DFT results

Q: What does r2SCAN+SOC give for tetragonal Co-Ni-Al compound CoNi3Al4 (P4/mmm)?
A: The density of states within about 0.2 eV of the Fermi energy is 0.356 states/eV per atom, the largest atomic spin magnetic moment is 1.034 Bohr magnetons and the maximum absolute local orbital moment is 0.036 Bohr magnetons.

Task: estimate the HSE06 result for trigonal calcium rhodium sulfide CaRh2S6 (P-31m).
Answer: density of states within about 0.2 eV of the Fermi energy 0.335 states/eV per atom

Task: estimate the r2SCAN+rVV10 result for Co2CuSn4 (C2/m).
Answer: density of states within about 0.2 eV of the Fermi energy 0.665 states/eV per atom

Task: estimate the r²SCAN result for cubic rubidium silver ruthenium fluoride Rb2AgRuF6 (Fm-3m).
Answer: density of states within about 0.2 eV of the Fermi energy 0.833 states/eV per atom, spin polarisation in the vicinity of the Fermi level -100 % and largest atomic spin magnetic moment 0.833 Bohr magnetons

Task: estimate the MS-B86bl result for 3R-Se2Ta (R3m).
Answer: density of states within about 0.2 eV of the Fermi energy 0.768 states/eV per atom and average band velocity magnitude at EF 2.756 10⁵ m/s

Q: What does r2SCAN+rVV10 give for rhombohedral Ga4N2PSb (R3m)?
A: The density of states within about 0.2 eV of the Fermi energy is 0.171 states/eV per atom.

Q: What does r2SCAN+rVV10 give for tetragonal nickel indium tin antimonide Ni4InSn2Sb (I4/mmm)?
A: The density of states within about 0.2 eV of the Fermi energy is 0.615 states/eV per atom.

Task: estimate the LDA result for trigonal manganese oxide Mn6O (P-31m) (uniaxially strained by -1.5% along [11-20]).
Answer: density of states within about 0.2 eV of the Fermi energy 1.148 states/eV per atom

Q: What does r²SCAN give for Ti2MoSi2 (P4/mbm)?
A: The density of states within about 0.2 eV of the Fermi energy is 0.382 states/eV per atom.

Task: estimate the HSE06 result for A15 Mo3Si (uniaxially strained by -3% along [001]) (remark: doubtful).
Answer: density of states within about 0.2 eV of the Fermi energy 0.358 states/eV per atom

Task: estimate the PBEsol+SOC result for Mg2LaSmCu4 (P-6m2) (-0.5% uniaxial strain along [0001]).
Answer: density of states within about 0.2 eV of the Fermi energy 1.548 states/eV per atom, largest atomic spin magnetic moment 5.372 Bohr magnetons and maximum absolute local orbital moment 2.035 Bohr magnetons

Q: What does PBEsol+SOC give for cubic CmO2 (Fm-3m) ((111) biaxial strain, ε∥ = -1.5%, ε⊥ = 0) (remark: doubtful)?
A: The density of states within about 0.2 eV of the Fermi energy is 0.575 states/eV per atom.

Q: What does rev-vdW-DF2 give for Co2RhAl (P4/mmm)?
A: The density of states within about 0.2 eV of the Fermi energy is 1.510 states/eV per atom, the average band velocity magnitude at EF is 1.881 10⁵ m/s, the spin polarisation in the vicinity of the Fermi level is -57.83 % and the largest atomic spin magnetic moment is 1.553 Bohr magnetons.

Task: estimate the SOGGA11 result for tetragonal Mg-Pt-Pd compound MgPt5Pd2 (I4/mmm).
Answer: density of states within about 0.2 eV of the Fermi energy 1.026 states/eV per atom

Q: What does optPBE-vdW give for monoclinic nickel niobium selenide NiNb2Se6 (C2/m)?
A: The density of states within about 0.2 eV of the Fermi energy is 0.243 states/eV per atom.

Task: estimate the LDA result for trigonal strontium iridium gallium oxide SrIrGaO6 (P312) (remark: doubtful: the average over energy may be far from the value at the Fermi level itself, and can even change the other way).
Answer: density of states within about 0.2 eV of the Fermi energy 0.679 states/eV per atom

Task: estimate the r²SCAN result for delafossite O2PdRh (uniaxially strained by -1.6% along [0001]).
Answer: density of states within about 0.2 eV of the Fermi energy 0.145 states/eV per atom, E_strained − E_unstrained 3.075 meV atom⁻¹ and uniaxial stress (tension positive) -5.096 GPa

Task: estimate the HSE06 result for trigonal strontium copper tin antimonide SrCu2SnSb2 (P-3m1).
Answer: density of states within about 0.2 eV of the Fermi energy 0.073 states/eV per atom, isotropic shear modulus μ (Hill approximation) 26.52 GPa, E_VRH 68.05 GPa, elastic stiffness coefficient c11 105.9 GPa, elastic stiffness coefficient c12 47.19 GPa and elastic stiffness coefficient c13 35.00 GPa

Task: estimate the GGA-PBEsol result for rhombohedral GeSb2Se2Te2 (R-3m) (under 0.5 GPa).
Answer: density of states within about 0.2 eV of the Fermi energy 0.432 states/eV per atom

Task: estimate the WC result for Ba4Zn3Al (Pmm2) (+0.75% shear strain between [100] and [001]).
Answer: density of states within about 0.2 eV of the Fermi energy 0.698 states/eV per atom

Q: What does HISS give for hexagonal U-Pt-Sn compound UPtSn (P-62m)?
A: The density of states within about 0.2 eV of the Fermi energy is 0.227 states/eV per atom, the spin polarisation in the vicinity of the Fermi level is 42.62 % and the largest atomic spin magnetic moment is 2.710 Bohr magnetons.

Q: What does MGGAC give for orthorhombic Ir-Rh-Fe-Pt compound IrRh2Fe3Pt2 (Fmmm)?
A: The density of states within about 0.2 eV of the Fermi energy is 0.480 states/eV per atom, the spin polarisation in the vicinity of the Fermi level is 3.23 % and the largest atomic spin magnetic moment is 3.271 Bohr magnetons.

Q: What does LAK give for Pb2Ge3C (Cm)?
A: The density of states within about 0.2 eV of the Fermi energy is 0.111 states/eV per atom.

Task: estimate the r²SCAN result for Sc3Ru2Ga (P4/mmm) (-2% biaxial strain in the (001) plane).
Answer: density of states within about 0.2 eV of the Fermi energy 0.449 states/eV per atom, E_strained − E_unstrained 9.398 meV atom⁻¹ and mean biaxial stress (tension positive) -4.611 GPa